According to ωB97M-V//r²SCAN+rVV10, adsorption system of B2H6 on hydroxylated HfO2(-111) (monoclinic phase), 2.3 terminal and 2.3 bridging OH nm^-2 (coverage 0.76 per nm², reacted: 1 of its B on 1 O, 2 of its H on 1 Hf, rearranged, and in the adsorbate 1 B-H bond opened) (remark: not checked against measurements; other products may be lower) has a reaction energy for chemisorption from the gas, with reaction at the surface (negative = exothermic) of -1.30 eV.

At the harmonic transition-state theory on RPBE//rev-vdW-DF2 level, the reaction cyclo[CH2CH2CH2CHCHCH]* → chd* + H* on Mo/N-terminated β-Mo2N(001) (chd: 1,3-cyclohexadiene) shows a log10 of the forward rate coefficient in s⁻¹ at 200 °C of 10.0, a log10 of the forward rate coefficient in s⁻¹ at 300 °C of 10.6, a log10 of the forward rate coefficient in s⁻¹ at 400 °C of 11.0 and a log₁₀(k_−1/s⁻¹), reverse step, per site with θ = 1 for each reacting adsorbate, T = 300 °C of 6.7.

According to HSE06-D3//r²SCAN+rVV10, atomic N adsorbed on fluorinated rutile SnO2(110), with 4.7 terminal F and 4.7 bridging F per nm² (0.78 adsorbates per nm²) (remark: not checked against measurements; depends on the slab's thickness; at best metastable, as a reacted form is lower in r2SCAN+rVV10) has a ΔE_ads (negative means binding) of -0.08 eV and an adsorption energy relative to ½ N2 of 4.82 eV.

At the RPBE//rev-vdW-DF2 level, AlCl* + H* → Al* + HCl* on Al/Rh-terminated RhAl(110) (remark: this method puts whole depositions too far uphill) shows an energy of reaction with all species adsorbed separately of 2.34 eV.

At the r²SCAN+rVV10//rev-vdW-DF2 level, the reaction Pt(acac)* → Pt* + acac* on Si-terminated PtSi(011) (axes b < a < c) (acac: acetylacetonate) (remark: the same calculation in rev-vdW-DF2 missed its lab check) shows a transition-state energy relative to the adsorbed reactant of 0.60 eV.

According to transition-state theory on optB88-vdW//r²SCAN+rVV10, tricarbonyl(trimethylenemethane)ruthenium adsorbed on amorphous Al2O3 with 7.2 OH per nm² (1.11 nm² cell, gas at 10 Pa) (remark: not checked against measurements; one patch of a glass that a learned potential made; the slab has a lower form) has a log10 of the equilibrium fractional coverage of the molecular (non-dissociated) precursor state at 250 °C, ignoring its reactions of -5.6.

According to HSE06+rVV10 on r²SCAN+rVV10 geometries, one Ir atom on free-standing pristine graphene, at 2% biaxial tension (remark: the same calculation in r2SCAN+rVV10 missed its lab check) has a binding energy at the most stable site, relative to the free atom (positive = bound) of 1.35 eV and a saddle-point energy for permeation relative to the free atom of 6.09 eV.

According to ωB97M-V//r²SCAN+rVV10, BMe3 adsorbed on Si(100)-(2×1), with one Cl on each dimer atom (0.85 intact molecules per nm²) (remark: not checked against measurements) has a ΔE_ads (negative means binding) of -0.31 eV.

According to PBEsol + defect scattering theory, a nitrogen dopant on a silicon site (N_Si) in cobalt monosilicide (P213, #198) (remark: not checked against measurements; only the initial slope, as a whole at.% may add far less) has a dρ_0/dc (c → 0) of 517 μΩ cm per at.%.

According to HISS, H_i near the a-Al2O3/a-InGaZn4O7 interface (on the a-InGaZn4O7 side, 3.9 Å from interface 2, bonds: 1 O at charge +1, 1 In and 1 Zn at charge -1) (remark: one site in one model; one charge is only metastable; includes a wider rearrangement of the stack; its depth differs with its charge; the same calculation in HSE06 missed its lab check) has a (+1/0) charge transition level above the VBM of amorphous InGaZn4O7 of 5.40 eV.

According to HSE06 on r²SCAN geometries, an O atom (bonded to 3 In and 1 Ga; to 2 In and 1 Ga without the defect; 2.68 Å from the defect) at an O vacancy (charge 0; the missing O was bonded to 2 In and 1 Zn; nearest metals In at 1.4 Å, In at 2.1 Å, Zn at 2.2 Å, In at 3.2 Å and Zn at 3.3 Å) in amorphous In-Ga-Zn oxide (In:Ga:Zn = 5:1:3) (remark: such values missed their lab check; a learned potential made the glass) has a ¹⁷O quadrupolar coupling constant C_Q of -3.39 MHz.

At the DFT-r2SCAN level, an In atom (neighbours O at 2.00, 2.07, 2.12, 2.16 and 2.39 Å; nearest metal In at 3.19 Å; 2.89 Å from the defect) at interstitial H (charge 0; as H on metal; nearest metals Ga at 1.9 Å, Zn at 2.6 Å, Ga at 2.7 Å, Ga at 2.8 Å and In at 2.9 Å) in amorphous In-Ga-Zn oxide (In:Ga:Zn = 2:1:1) (remark: a learned potential made the glass; this method's Ga and In couplings were 30 to 70% too small in two measured radicals; the isotropic part lacks core polarization; this form is never the stable one in HSE06) shows a Fermi contact term for ¹¹⁵In of -30.1 MHz, a ¹¹⁵In hyperfine interaction along the principal axis of weakest coupling of -29.6 MHz, a ¹¹⁵In hyperfine interaction along the principal axis of second-strongest coupling of -30.2 MHz and a principal ¹¹⁵In hyperfine coupling constant of greatest magnitude of -30.7 MHz.

According to DFT-r2SCAN, an O atom (of a hydroxyl; neighbours Ga at 1.93 Å (which has 4 O), In at 2.35 Å (6 O); H at 0.975 Å; 0.97 Å from the defect) at interstitial H (charge +1; as a hydroxyl; nearest metals Ga at 2.4 Å, In at 2.6 Å, In at 2.8 Å, Zn at 2.9 Å and Ga at 3.1 Å) in amorphous phase of InGaZnO4 (270 K/ps quench) (remark: not checked against measurements; a learned potential made the glass; without the cell's charged background, about 0.2 eV higher per unit of positive charge; with the core hole its sign may differ) has an O 1s binding energy shift without final-state effects, relative to the O average in the defect-free film of 1.32 eV and an initial-state O 1s core-level shift (CLS) from the same atom's binding energy in the pristine structure of 1.56 eV.

According to B2GP-PLYP-D3(BJ)//ωB97X-D3(BJ), gaseous AuBr2 (name: gold dibromide) (remark: not checked against measurements) has a VIE of 10.03 eV, an electron affinity (vertical) of 4.19 eV, an adiabatic electron affinity EA_ad of 4.27 eV and a vertical detachment energy of the anion of 4.40 eV.

At the DFT-PBEsol level, iron volume diffusion in crystalline fcc copper (remark: the same calculation in r2SCAN missed its lab check) shows an energy of substitutional Fe relative to the lowest-energy Fe configuration there of 0.00 eV and an energy of substitutional Fe paired with an Cu-site vacancy, relative to the lowest-energy Fe state there of 1.24 eV.

At the ωB97M-V//ωB97X-D3(BJ) level, the gas-phase dissociation ZnEt(OSiMe3)⁻ → Zn(OSiMe3) + C2H5⁻ (remark: not checked against measurements; the ion is at best metastable) shows a dissociation energy at 0 K of 3.24 eV.

According to PBE0-D3(BJ)//ωB97X-D3(BJ), the dissociation of gaseous Mo(CO)(N2) into Mo(CO) and N2 (remark: not checked against measurements; a ground state's spin is unsure) has a BDE(0 K) of 0.90 eV.

According to DFT-r2SCAN, SiGe (F-43m) with P replacing 3.12% of the Si atoms (7.3×10²⁰ cm⁻³) (ordered alloy, neutral dopants in a periodic supercell, undoped r2SCAN lattice parameters, without SOC) (remark: not checked against measurements) has an energy shift of the top of the valence band on doping, with the cores of the host atoms lined up of -0.055 eV, a VBM spectral weight of 99 %, an atom-projected weight of P at the valence band edge EV of 1.4 %, an EC(doped) − EC(undoped) with the host cores aligned of -0.062 eV, a Bloch character retained by the conduction band edge of 96 % and a fraction of the conduction band edge state on phosphorus of 5.0 %.

According to transition-state theory on HSE06-D3(BJ)//r²SCAN+rVV10, the reaction C3H9OSi* + H2 → C3H10OSi + H* at a full inhibitor layer of (dimethylamino)trimethylsilane (bound by SiMe3(NMe2) + H* → SiC3H9* + C2H7N; 3.0 per nm²) on hydroxylated monoclinic ZrO2 (-111) surface with a bridging OH density of 4.5 nm⁻² (1.33 nm² surface unit cell, gas-phase pressure of 10 Pa) (remark: r2SCAN+rVV10 missed its lab check on layers' densities and losses) has an Arrhenius activation energy for desorption of the gaseous product at 250 °C of 1.15 eV and a log10[k_des(product) (s⁻¹)] at 250 °C of 6.9.

According to DFT-r2SCAN, defect complex V_In + 2 H near the heterointerface of an amorphous HfO2 film on amorphous In3GaZn2O8 (3.2 Å from interface 1 on the amorphous In3GaZn2O8 side) (remark: one site in one model; includes a wider rearrangement of the stack; not checked against measurements) has an Eb relative to 2 free H atoms (positive if bound), at fixed charge q = 0 of 8.78 eV and a binding energy of 2 H relative to free atoms (positive = bound), with the Fermi level at the valence band maximum of amorphous In3GaZn2O8 of 8.63 eV.

According to scalar-relativistic CCSD(T), a free pair of neutral potassium and hafnium atoms (lowest potential curve found, separated-atom asymptote set to zero) (remark: not checked against measurements; lacks spin-orbit coupling, which matters here) has an interatomic potential at 1 Å of 144.3 eV, an interatomic potential at 1.1 Å of 95.62 eV, an interatomic potential at 1.2 Å of 64.90 eV, an interatomic potential at 1.3 Å of 44.82 eV, an interatomic potential at 1.4 Å of 31.36 eV and an interatomic potential at 1.5 Å of 21.95 eV.

According to r²SCAN+rVV10//rev-vdW-DF2, SiCl2 adspecies on the Si-terminated (011) surface of IrSi (cell axes b < a < c) (remark: the same calculation in rev-vdW-DF2 missed its lab check on binding energies; some starts fell apart, so it may be short-lived) has a harmonic free energy of adsorption at 10 Pa and 200 °C of -2.22 eV, a harmonic free energy of adsorption at 10 Pa and 300 °C of -1.96 eV and a harmonic free energy of adsorption at 10 Pa and 400 °C of -1.70 eV.

At the DFT (LDA) level, ZrO2 (polar orthorhombic, No. 29) doped with Ca and Ta on 3.12% and 6.25% of the cation sites respectively (zero stress, single Zr29Ta2CaO64 SQS, homogeneous polarization switching via the tetragonal phase) (remark: not checked against measurements) shows a ΔE(reversed − initial), same dopant site occupancy of -3.0 meV per formula unit and a half the switched polarization along c of 56.7 μC cm⁻².

At the transition-state theory on optB88-vdW//r²SCAN+rVV10 level, the reaction [C5H14NSi]* + Ru(EtCp)2 → EtCp* + [C5H14NSi]Ru(EtCp)* (Ru(EtCp)2 = bis(ethylcyclopentadienyl)ruthenium) at a full inhibitor layer of (dimethylamino)trimethylsilane (bound by SiMe3(NMe2) → SiC5H14N* + ½ H2; 2.0 per nm²) on clean W(110) (1.48 nm² surface unit cell, gas-phase pressure of 10 Pa) (remark: not checked against measurements; from a constrained structure, not a true saddle; the final products' energy is unknown; with estimated vibrations) shows a lg(r_net / s⁻¹) per site, competing pathways excluded, T = 150 °C of -51.4, a lg(r_net / s⁻¹) per site, competing pathways excluded, T = 250 °C of -41.9 and a lg(r_net / s⁻¹) per site, competing pathways excluded, T = 350 °C of -35.5.